Simulation summary

PBEsol run on sinoite (disilicon dinitride oxide), (1 1 0)-oriented surface finished: ionisation energy = 6.76 eV
r²SCAN run on silicon carbide (SiC) [P4_2/mnm, #136] finished: hydrogenic donor binding energy = 54.2 meV, orbit radius of a donor electron in the hydrogenic model = 13.4 angstrom, static dielectric constant for point-charge screening = 9.9
r²SCAN run on Dy15SbO24 [R3], (11-20) surface finished: surface energy σ = 1.14 J m⁻²
HSEsol run on ZnBeSi2N4 [Pc] finished: cell volume per atom = 9.1 Å³ per atom
r²SCAN run on Hf5Ti2N8 [Cmcm, #63] finished: magnetization M = 0.00 Bohr magnetons per atom
r2SCAN+rVV10 run on TlBa6Ru2Nb3O18 [P-3m1, #164] finished: calculated density = 6.70 g/cc, energy relative to competing phases = 54 meV atom⁻¹, cohesive energy = 6.06 eV/atom
HSE06+D3 run on CuBr [P6222] finished: theoretical direct band gap = 2.15 eV, calculated density = 5.94 g/cc; vs experimental value: CuBr (γ, F-43m): density = 5.26 g/cm³ (X-ray density); CuBr (γ, cubic, F-43m): band gap = 3.08 eV (direct, at low temperature)
HSE06 run on 8H-zinc sulphide [P6_3mc, #186] finished: ΔHf = -0.97 eV/atom; vs experimental value: ZnS (zinc blende, F-43m): formation enthalpy = -1.07 eV/atom (298 K)
GW (G0W0 from HSE06) run on ZrTiSe4 [P2/m], start: HSE06 finished: theoretical energy band gap = 0.69 eV
DD-r2SCANH with spin-orbit coupling run on AgCdInSe3 [Cm] finished: theoretical energy band gap = 0.83 eV
r²SCAN run on Ir6ZnGa4Al [P4mm, #99] finished: calculated density = 15.40 g/cc, energy relative to competing phases = 13 meV atom⁻¹, cohesive energy = 5.47 eV/atom, density of states at the Fermi level = 0.16 per eV per atom
HSE06+D3 run on Cd2Zn2Te3Se [C2, #5] finished: magnetization M = 0.00 Bohr magnetons per atom